Computed values

| crystal | symmetry | method | formation energy [eV/atom] |
|---|---|---|---|
| B2NP | Pmc21 | RPA@r2SCAN | -0.43 |